Calculated properties

compound  space group  theory  stiffness coefficient c<sub>44</sub> [GPa]  stiffness coefficient c<sub>55</sub> [GPa]  stiffness coefficient c<sub>66</sub> [GPa]
lutetium sesquitelluride  Fddd  r2SCAN+rVV10  22.9  31.5  23.5